Calculated properties

niobium monoxide (#221), +6.75% shear deformation between [001] and [110] by N12-SX => near-Fermi-level density of states (DOS, window half-width ≈ 0.2 eV) 0.233 states/eV per atom
BaAg2GeS3Se (#4) by PET-OMat-S (machine-learned potential) => Hill-averaged shear modulus GH 14.98 GPa, Hill-averaged Young's modulus 39.00 GPa, νH 0.302, longitudinal acoustic velocity (polycrystalline average) 3.289 km s⁻¹, S-wave velocity of the polycrystalline material 1.752 km s⁻¹, Debye temperature derived from elastic moduli 197.8 K
ZrPd2Si3 (#139) by r2SCAN meta-GGA => near-Fermi-level density of states (DOS, window half-width ≈ 0.4 eV) 0.321 states/eV per atom
CdGd3O (#166), uniaxial [0001] strain of -3% by HSE06 hybrid DFT => net spin moment 0.00 μB/atom
MoSnS2Te2 (#164) by DFT-LDA => computed VBM–CBM gap 0.00 eV
Au6Sn2Bi3Sb (#38), uniaxial [001] strain of -1.6% by r2SCAN meta-GGA => volume 24.2 Å3/atom
CoAu2Ga2 (#156) by DFT (PBEsol) (remark: doubtful) => volumetric mass density 12.13 g/cm3
YMnRuGe2 (#119) by MACE-MPA-0 (machine-learned potential) => enthalpy of formation -0.61 eV per atom
TiFe5 (#216) by HSEsol (remark: doubtful) => computed VBM–CBM gap 0.00 eV
fcc nickel, uniaxial [111] strain of +0.75% by OFR2 => net spin moment 0.67 μB/atom; vs experimental value: unstrained Ni (Fm-3m): saturation moment per atom 0.6 μB (bulk)
ordered BaIrAl3.5Ga0.5 (#10) by HSE06 hybrid DFT => near-Fermi-level density of states (DOS, window half-width ≈ 0.4 eV) 0.281 states/eV per atom
C16H11ClO (#1) by r2SCAN+D3(BJ) => mh* (harmonic average over directions) 2.614 m₀